Calculated properties

* S₄Sc₃ (Cmmm, #65): LDA density of states N(E) averaged over approximately E_F ± 0.4 eV 0.289 states/eV per atom